Simulation summary

CsBrCl2 (R-3m) by DFT-LDA => volume 29.0 Å³ per atom
Cs3LaIn2S6 (Cm, no. 8) by PET-OMat-S (machine-learned potential) => volume 29.5 Å³ per atom
WMo (Fd-3m, no. 227) by r2SCAN meta-GGA => volume 15.8 Å³ per atom
Ga3AlNAs3 (Pm, no. 6), (001) biaxial strain, ε = -0.5% by optB86b-vdW => volume 19.4 Å³ per atom
Ti2VSi2 (P4/mbm, no. 127), -0.5% uniaxial strain parallel to [110] by r2SCAN meta-GGA => volume 14.4 Å³ per atom
B5N2As2Sb (R3m, no. 160) by HISS => volume 11.2 Å³ per atom
Li4AgCl5 (R3m), -1% uniaxial strain along [1-100] by r2SCAN+D4 => volume 21.2 Å³ per atom
CdAgCu (I4mm, no. 107) by GGA-PBEsol => volume 15.8 Å³ per atom